Computed values

We ran RPBE on r2SCAN geometries on vacancy-mediated Y diffusion in titanium carbide (TiC) (Fm3̄m) (on Ti's site, paired with a vacancy of Ti) (remark: not checked against measurements; an upper bound; a lower path may be missing; activation energies built on it missed their lab check) and found that its migration barrier in all three dimensions is 5.21 eV and its highest transition-state energy among the impurity hops, referenced to the ground-state impurity–vacancy complex is 5.21 eV.

We ran DFT-HSE06 on a Ta-on-Ga substitution in beta-gallium oxide (C2/m) (on the Ga site with 6 O neighbours at a mean 2.00 Å, net spin 0 μB at charge +2 and 1 μB at charge +1) (remark: such values missed their lab check) and found that its relaxation energy in charge state +2, from the equilibrium geometry of charge state +1 is 1.07 eV, its Huang-Rhys parameter for charge state +2, from the relaxed geometry of charge state +1 is 21, its effective phonon frequency ħΩ for charge state +2 in the +2/+1 configuration coordinate diagram is 45 meV and its effective phonon frequency ħΩ for charge state +1 in the +2/+1 configuration coordinate diagram is 44 meV.

When a Zn atom (bonded to 4 O; 3.78 Å from the defect) at an O vacancy with one H 4.0 Å away (charge +1; as H on metal; the missing O was bonded to 1 In and 2 Zn; the metals nearest to the vacant site are Zn at 1.8 Å, In at 2.2 Å, Zn at 2.3 Å, In at 2.8 Å and Ga at 3.1 Å) in amorphous InGaZnO₄ cooled from the melt at 270 K/ps is calculated with LAK on r2SCAN geometries (remark: such values missed their lab check; a learned potential made the glass; includes a lasting rearrangement of the glass), the nuclear quadrupole coupling constant C_Q of ⁶⁷Zn is 32.7 MHz.

When InAlP₂ (space group P-4m2) with 12.5% of the In atoms replaced by Si (1.4×10²¹ cm⁻³) (ordered alloy, periodic array of neutral dopants, at the undoped r2SCAN lattice) is calculated with DFT-r2SCAN (remark: not checked against measurements; rough, as the carriers share unlike valleys), the mean linear eigenstrain of the cell is -0.704 %, the (c − c₀)/c₀ expected on cell optimisation is -0.466 %, the linear strain transverse to c on releasing the cell constraint is -0.822 %, the lattice strain Δa/a_0 normalised by the number of dopant atoms per unit volume is -5.17 Å3 and the computed shift in band-gap energy when only the dopants' lattice strain is included is -0.049 eV.

We ran LAK with a full core hole on r2SCAN geometries on an O atom (of a hydroxyl; neighbours Ga at 1.85 Å (which has 4 O), Zn at 2.12 Å (4 O); H at 0.982 Å; 0.98 Å from the defect) at interstitial H (charge +1; as a hydroxyl; nearest metals Ga at 2.3 Å, Zn at 2.4 Å, Zn at 2.8 Å, Ga at 3.0 Å and Ga at 3.3 Å) in amorphous Ga-Zn oxide (Ga:Zn = 5:1) (remark: such values missed their lab check; a learned potential made the glass) and found that its O K-edge XANES onset shift (same atom, with defect minus without) is 1.91 eV and its E_centroid(with defect) − E_centroid(without defect) for the same atom's O K-edge absorption is 0.54 eV.

When a N-on-O substitution paired with a vacancy on the O sublattice in monoclinic hafnium oxide (P2₁/c) (on the O site with 3 Hf neighbours at a mean 2.08 Å and the O site with 3 Hf neighbours at a mean 2.08 Å, net spin 1 μB at charge +2 and 0 μB at charge +1, in a metastable form at charge +1) is calculated with HISS (remark: one charge is never the lowest (negative U); this method missed its lab check), the trap level E_t − E_v (+/2+) is 2.53 eV and the trap depth E_c − E_t (+/2+) is 4.05 eV.

We ran PBEsol on r2SCAN geometries on Pd on Ta's site in TaSi2 (P6222) (rich limits set by the pure elements or spontaneous vacancies, ignoring other compounds) (remark: not checked against measurements) and found that its Pd impurity formation energy in the Ta-rich limit, referenced to bulk Pd is 1.81 eV and its Pd impurity formation energy in the Si-rich limit, referenced to bulk Pd is 0.06 eV.

We ran RPBE//rev-vdW-DF2 on H abstraction from CH₃CH(CH₃)OH* forming CH₃CH(CH₂)OH* and H* on Ir(111) functionalized with 3.1 acac per nm² (1.61 nm² cell, acac: acetylacetonate) (remark: the layer has a lower arrangement that the search missed; the layer rearranges into a higher form than its reference, and a lower one may exist; the search may have missed a lower arrangement of the layer) and found that its transition-state energy relative to the gas-phase reactant is 2.84 eV.

We ran PBEsol on HSE06 geometries on a N-on-O substitution paired with a Si-on-Hf substitution in ordered Hf₀.₅Zr₀.₅O₂ (Pc) (polar orthorhombic phase, Hf and Zr in alternate (001) planes, charge 0, spin 1/2, on the O site with 2 Hf and 1 Zr at a mean 2.11 Å, about C1 symmetry, nucleus: Zr with 6 O at 2.11 to 2.31 Å and 1 N at 2.32 Å, 2.32 Å from the atom with the most spin) (remark: this charge is never the stable one) and found that its ⁹¹Zr quadrupole coupling constant C_Q is -30.0 MHz and its local spin population from Voronoi analysis is -0.005 electrons.

When the gas-phase silylation Co(CH2CHCH2)(CO)3 + SiHCl3 → Co(SiCl3)(CO)3 + CH3CHCH2 is calculated with ωB97M-V//ωB97X-D3(BJ), the Eckart-barrier tunneling enhancement factor at the highest saddle point at 100 °C is 1.4, the Eckart-barrier tunneling enhancement factor at the highest saddle point at 200 °C is 1.2, the Eckart-barrier tunneling enhancement factor at the highest saddle point at 300 °C is 1.2 and the Eckart-barrier tunneling enhancement factor at the highest saddle point at 400 °C is 1.1.

We ran DFT-r2SCAN on an O atom (bonded to 1 Ga and 3 Zn; 3.03 Å from the defect) at an O vacancy (charge 0; the missing O was bonded to 2 Ga and 2 Zn; nearest metals Ga at 1.2 Å, Ga at 1.6 Å, Zn at 2.4 Å, Zn at 2.4 Å and Zn at 3.4 Å) in non-crystalline Ga-Zn oxide of metal composition Ga:Zn = 1:1 (remark: not checked against measurements; a learned potential made the glass; with the core hole its sign may differ) and found that its O 1s XPS binding energy shift (initial-state approximation) referenced to the mean of all O sites in the defect-free film is 0.19 eV and its change in the atom's initial-state O 1s binding energy on introducing the defect is -0.19 eV.

We ran HSE06 ΔSCF on r2SCAN geometries on the O atom (of those within 4 Å) whose 1s level changes most at interstitial H (charge -1) in amorphous 4:1:1 indium-gallium-zinc oxide (remark: not checked against measurements; a learned potential made the glass; some sites aren't minima in HSE06; some sites include a lasting rearrangement of the glass; most sites probably have a lower form) and found that its intersite spread in the chemical shift of the O 1s photoelectron binding energy (1σ, 28 sites) is 0.43 eV.

When Zr on Al's site next to interstitial N in wurtzite AlN (P63mc) (charge -2) is calculated with DFT-r2SCAN (remark: such values missed their lab check), the initial-state N 1s core-level binding-energy shift relative to the perfect crystal, averaged over 2 atoms 3.4 Å from the defect center is -1.44 eV.

When Ta on Si's site in 4H-SiC (P63mc) (4H polytype, charge 0, spin 1/2, on the quasi-cubic site of Si, about C1 symmetry, nucleus: Si with 4 C at 1.85 to 1.89 Å, 3.15 Å from the atom with the most spin, mean of 2 alike) is calculated with r2SCAN on HSE06 geometries (remark: not fully relaxed), the local spin population from Voronoi analysis is 0.019 electrons.

When an Ag monomer on bare GaAs(110) is calculated with transition-state theory on rev-vdW-DF2 with r2SCAN+rVV10's prefactor (remark: the same calculation in r2SCAN+rVV10 missed its lab check on barriers), the per-path rate constant for hopping in the direction with the second-lowest barrier at 25 °C is 0.083 s⁻¹, the per-path rate constant for hopping in the direction with the second-lowest barrier at 100 °C is 37 s⁻¹, the per-path rate constant for hopping in the direction with the second-lowest barrier at 250 °C is 39000 s⁻¹ and the per-path rate constant for hopping in the direction with the second-lowest barrier at 400 °C is 1.9e+06 s⁻¹.

We ran r2SCAN+rVV10 on the band of the bend of CH bonded to two C (the 6th highest in wavenumber of 9 such; one mode per cell) at the reacting site after the step Si-H* + SiPh(OMe)3 → Si-SiPh(OMe)2* + MeOH on H/Si(100)-(2×1) at 1 ML coverage (one H on each dimerized Si) (1.2 nm² cell) (remark: the product may have lower forms) and found that its harmonic vibrational frequency is 939 1/cm and its harmonic frequency with H replaced by D is 767 1/cm.